Simulation summary

## HCOOH* → HCO* + OH* on the Ir(111) surface with 1.2 (EtCp) nm⁻² preadsorbed, 1.61 nm² cell
optB88-vdW//rev-vdW-DF2 results
remark: the same calculation in rev-vdW-DF2 missed its lab check on clean surfaces' barriers; the clean surface's cell may differ in width
change in apparent activation energy relative to the clean surface, both measured from the gas phase: -0.04 eV

## the reaction Ru(CH2CHCH2)2(cod)* → Ru(CH2CHCH2)2* + cod* on Ru(0001) precovered with 10.1 H per nm², 1.59 nm² cell, cod: 1,5-cyclooctadiene
optB88-vdW//rev-vdW-DF2 results
remark: the same calculation in rev-vdW-DF2 missed its lab check on clean surfaces' barriers; the search may have missed a lower arrangement of the layer; DFT didn't follow the whole path; the clean surface's value is doubtful; it binds differently on the clean surface
change in apparent activation energy relative to the clean surface, both measured from the gas phase: 0.31 eV